the transition state of the gas-phase oxidative addition IrCp(CO) + HBr → IrHCpBr(CO) (via the spin-triplet route) was studied in ωB97X-D3(BJ), where its Br-H distance (breaking bond) equals 1.80 Å, its Br-H Mayer bond order (breaking bond) equals 0.39, its Ir-Br distance (forming bond) equals 3.19 Å, its Ir-Br Mayer bond order (forming bond) equals 0.23, its Ir-H distance (forming bond) equals 1.69 Å and its Ir-H Mayer bond order (forming bond) equals 0.56.
the reactant complex of the gas-phase oxidative addition Rh(EtCp) + HBr → RhH(EtCp)Br (spin triplet) was studied in ωB97X-D3(BJ), where its Br-H distance (bond that the reaction breaks) equals 1.43 Å, its Br-H Mayer bond order (bond that the reaction breaks) equals 0.94, its Rh-Br distance (bond that the reaction forms) equals 2.51 Å, its Rh-Br Mayer bond order (bond that the reaction forms) equals 0.43, its Rh-H distance (bond that the reaction forms) equals 3.24 Å and its Rh-H Mayer bond order (bond that the reaction forms) equals 0.00.